Computed values

At the HISS level, an ordinary bond between two As atoms in the near-interface region of Al2O3 on (001)-oriented, As-terminated In0.5Ga0.5As (1.2 Å into the In0.5Ga0.5As from interface 2, the lower As-terminated (001) face of In0.5Ga0.5As against Al2O3) (remark: one site in one model; one charge is only metastable; a lower state of another sort isn't counted; includes a wider rearrangement of the stack; the same calculation in HSE06 missed its lab check) shows an ε(+1/0) − E_VBM, In0.5Ga0.5As of -0.06 eV.